interstitial Zn near the a-SiO2/a-InGaZnO4 interface (model 2), 0.7 Å into the amorphous SiO2 from interface 1, bonded to 4 O at charge +2, bonded to 4 O at charge 0 | HISS (remark: one site in one model; a metastable level in HSE06; includes a wider rearrangement of the stack; not converged with the cell's size; the same calculation in HSE06 missed its lab check) | (+2/+1) charge transition level above the a-InGaZnO4 VBM: 3.50 eV | (+1/0) charge transition level above the a-InGaZnO4 VBM: 2.56 eV